Calculated properties

Task: estimate the vdW-DF3-opt1 result for Sn2Si3Ge3 (space group Cm).
Answer: energy of mixing from SnSi3 and SnGe3 in the Imm2 structure 8.654 meV/atom